We ran GGA-PBEsol on Au3Cu7 (P-1) and found that its density of states within about 0.4 eV of the Fermi level is 0.289 states/eV per atom.
We ran r2SCAN meta-GGA on a sheet of AgBrCl (Cm) (layer count 4) (remark: doubtful) and found that its work function is 6.5 eV.
We ran GGA-PBEsol on Nb2W4PtAl (Pm) and found that its density of states within about 0.4 eV of the Fermi level is 0.936 states/eV per atom and its energy of mixing from W6PtAl and Nb6PtAl in the Pm-3 structure is 22.21 meV/atom.
When ScFe3 (R-3m) is calculated with HSE06 hybrid DFT, the density of states within about 0.4 eV of the Fermi level is 0.489 states/eV per atom, the spin polarisation near the Fermi level is -33.43 % and the largest spin moment on one atom is 3.148 μB.
When MnAu5Ni6 (Pmm2) is calculated with GGA-PBEsol, the volume is 14 Å³/atom.
We ran GGA-PBEsol on K substituting for Sr (next to 4 Ag and 3 Ga) in Sr2AgGa (Amm2) (1 in 12) and found that its density of states within about 0.4 eV of the Fermi level is 0.768 states/eV per atom.
When the neutral Cd vacancy (site 1 of 2) in MgCd2Zn3Te6 (Cm) (supercell of 36 atoms) is calculated with r²SCAN+D3(BJ) (remark: doubtful: the moment doesn't fit the electron count, so bands are partly filled on this k-mesh), the net spin moment of the cell is 0.750 μB and the largest spin moment on one atom is 0.102 μB.
We ran DFT-LDA on the (11-20) surface of CuBiS2 (R-3m) (10.4 Å film) and found that its electron affinity is 4.5 eV.
We ran GGA-PBEsol on ScIn3Ga2Al4N10 (C2) (remark: doubtful: it relaxed to a cell whose proportions differ from the given one's by over 8%) and found that its hole mass (harmonic mean over directions) is 1.786 m_e and its energy of mixing from In2GaAl2N5 and Sc2GaAl2N5 in the I-4m2 structure is -2.788 meV/atom.
We ran HSE06 hybrid DFT on the (110) surface of Ni4Si (I4/m) (7.7 Å film) and found that its density of states within about 0.2 eV of the Fermi level is 0.471 states/eV per atom.
When a (0001) slab of Ba3Sr3Ca (P63/m) (3.4 Å thick) is calculated with GGA-PBEsol, the surface energy is 0.4 J/m2.
When a sheet of Ta7Se12 (C2/m) (layer count 2) is calculated with rVV10, the density of states within about 0.2 eV of the Fermi level is 0.522 states/eV per atom.
We ran r2SCAN meta-GGA on the neutral Rh vacancy (next to 10 Rh and 2 Ru) in Ru5Rh7 (P2/m) (supercell of 24 atoms) and found that its mean outward shift of the defect site's first shell of neighbours is -0.017 Å and its largest shift of a host atom is 0.028 Å.
When a neutral H interstitial in strontium (Sr) (Im-3m) (pure-element reservoirs, 32-atom supercell) is calculated with GGA-PBEsol, the defect formation energy is -0.7 eV.
When substitutional Sr on the La site (7-fold site) in lanthanum oxyorthosilicate (La2SiO5) (P21/c) (substituted fraction x = 1/8) is calculated with r2SCAN meta-GGA, the substitution energy is 4.0 eV.
We ran DFT-LDA on Ag5Cu (P-3m1) and found that its computed band gap is 0.0 eV.
We ran HSE06 hybrid DFT on a (100) film of Au3CuIn (about 8 Å thick (on the ordered crystal's own axes), with Ga for the outermost In) (remark: doubtful) and found that its work function is 4.6 eV.
When Y2Rh2Zn (Immm) is calculated with r2SCAN meta-GGA, the lattice constant a is 4.109 Å, the lattice constant b is 5.865 Å and the lattice constant c is 8.211 Å.
We ran HSE06 hybrid DFT on a (100) slab of lead diselenide (PbSe2) (I4/mcm) (9.6 Å thick) and found that its electron affinity is 4.6 eV.
We ran GGA-PBEsol on FrSnAs (P63mc) and found that its lowest optical phonon at the zone centre (negative if imaginary) is 28.56 cm⁻¹.
When substitutional Ga on the Al site in LaAg6Al2 (P4/mmm) (substituted fraction x = 1/8) is calculated with r²SCAN+SOC (remark: doubtful: it includes the strain energy of another functional's geometry), the substitution energy is -0.2 eV.
When a (100) slab of BaCaCdAs2 (Cmc21) (4.4 Å thick) is calculated with HSE06 hybrid DFT, the computed band gap is 1.2 eV.
When a (11-20) film of SrHgO2 (around 12 angstroms thick, outermost mercury swapped out for cadmium) is calculated with GGA-PBEsol, the electron affinity is 2.4 eV.
We ran revPBE0 on the neutral N vacancy in NaTaN2 (I-42d) (supercell of 32 atoms) and found that its computed widest gap near the Fermi level is 1.871 eV, its computed gap between filled and empty levels is 1.234 eV, its net spin moment of the cell is 1 μB and its largest spin moment on one atom is 0.084 μB.